HSE06 with spin–orbit coupling predicts that holes in Ag2GeTe4Zn in I-4, no. 82 has a highest power factor over relaxation time (300 K) of 4.7 ×10¹⁰ W/(m K² s), a highest power factor over relaxation time (600 K) of 15 ×10¹⁰ W/(m K² s) and a highest power factor over relaxation time (900 K) of 29 ×10¹⁰ W/(m K² s).
HSE06 with spin–orbit coupling predicts that n-type carriers in BaCF2O3Zn in P6_3/m, no. 176 has a highest power factor over relaxation time (300 K) of 2.9 ×10¹⁰ W/(m K² s), a highest power factor over relaxation time (600 K) of 9.5 ×10¹⁰ W/(m K² s) and a highest power factor over relaxation time (900 K) of 18 ×10¹⁰ W/(m K² s).
HSE06 with spin–orbit coupling predicts that n-type carriers in lithium molybdenum nitride (Li6MoN4) in P4_2/nmc, no. 137 has a highest power factor over relaxation time (300 K) of 10 ×10¹⁰ W/(m K² s), a highest power factor over relaxation time (600 K) of 27 ×10¹⁰ W/(m K² s) and a highest power factor over relaxation time (900 K) of 39 ×10¹⁰ W/(m K² s).
HSE06 with spin–orbit coupling predicts that n-type carriers in Cd2OTe in I-42d, no. 122 has a highest power factor over relaxation time (300 K) of 1.2 ×10¹⁰ W/(m K² s), a highest power factor over relaxation time (600 K) of 3.2 ×10¹⁰ W/(m K² s) and a highest power factor over relaxation time (900 K) of 5.6 ×10¹⁰ W/(m K² s).